Simulation summary

## amorphous HfO₂ with a surface fluorine density of 6.7 nm⁻², C atom (bonded to 3 H and C; one of 2 alike) of intact adsorbed ZnEt2, coverage 0.84 × 10¹⁴ cm⁻²
r2SCAN ΔSCF on r2SCAN+rVV10 geometries results
remark: its lab check passed, but had no case like this; one small patch, and a learned potential made the glass; the surface is metastable, as it has a lower form; a bond of the surface opens
core-level C 1s binding energy (from the vacuum level of the adsorbate-free surface, calibrated to one measured line): 289.95 eV

## bare W(110), C atom (in C8H10O2Ru; bonded to 3 H and C; one of 2 alike) of the adsorbed product of the step Ru(dmbd)(CO)3 → Ru(dmbd)(CO)2* + CO* (dmbd = 2,3-dimethylbutadiene), coverage 0.88 per nm²
RPBE ΔSCF on r2SCAN+rVV10 geometries results
remark: its lab check passed, but had no case like this; the product may have lower forms
core-level C 1s binding energy (from the Fermi level, calibrated to one measured line): 284.58 eV

## NH₂- and NH-covered beta-phase Si₃N₄(101̄0) (4.5 and 4.5 per nm², respectively), C atom (bonded to 3 H and In; C-In 2.19 Å) of intact adsorbed InMe3, coverage 0.76 × 10¹⁴ cm⁻²
r2SCAN ΔSCF on r2SCAN+rVV10 geometries results
remark: its lab check passed, but had no case like this
core-level C 1s binding energy (from the vacuum level of the adsorbate-free surface, calibrated to one measured line): 287.53 eV

## bare Mo(110), C atom (bonded to 2 H, O and C; one of 3 alike) of intact adsorbed (3-aminopropyl)triethoxysilane, coverage 0.65 per nm²
r2SCAN ΔSCF on r2SCAN+rVV10 geometries results
remark: its lab check passed, but had no case like this
core-level C 1s binding energy (from the Fermi level, calibrated to one measured line): 286.64 eV

## (101)-oriented α-cristobalite SiO₂ with surface concentrations of 2.4 × 10¹⁴ OSi(CH3)3/cm² and 2.4 × 10¹⁴ OH/cm², surface C atom (bonded to 3 H, and to N of the adsorbate; 1.0 Å below the adsorbate-free surface's top heavy atom) beside reacted NH (turned into CH4N (with CH3 from the slab, on Si)), coverage 0.61 × 10¹⁴ cm⁻²
r2SCAN ΔSCF on r2SCAN+rVV10 geometries results
remark: its lab check passed, but had no case like this; one of several forms of this termination; other products may be lower
core-level C 1s binding energy (from the vacuum level of the adsorbate-free surface, calibrated to one measured line): 290.73 eV

## pristine (1̄11) facet of m-ZrO₂, C atom (bonded to 3 H and In; C-In 2.19 Å) of intact adsorbed InMe3, coverage 0.75 × 10¹⁴ cm⁻²
r2SCAN ΔSCF on r2SCAN+rVV10 geometries results
remark: its lab check passed, but had no case like this
core-level C 1s binding energy (from the vacuum level of the adsorbate-free surface, calibrated to one measured line): 288.52 eV

## bare (101) surface of anatase TiO₂, C atom (bonded to H and 2 C; one of 2 alike) of intact adsorbed thiophene, coverage 0.86 × 10¹⁴ cm⁻²
HSE06 ΔSCF on r2SCAN+rVV10 geometries results
remark: its lab check passed, but had no case like this
core-level C 1s binding energy (from the vacuum level of the adsorbate-free surface, calibrated to one measured line): 290.12 eV

## hydroxylated wurtzite ZnO(0001), with 5.6 bridging OH per nm², C atom (in CHO2; bonded to H and 2 O) of the adsorbed product of the step OH* + HCOOH → O2CH* + H2O, coverage 0.92 per nm²
r2SCAN ΔSCF on r2SCAN+rVV10 geometries results
remark: the slab has an unscreened polarization field; the slab's own field lowers the top's lines by roughly 0.2 eV against the substrate's; the product may have lower forms; less sure, as electrons probably drifted into a level that the hole pulls down
core-level C 1s binding energy (from the vacuum level of the adsorbate-free surface, calibrated to one measured line): 291.83 eV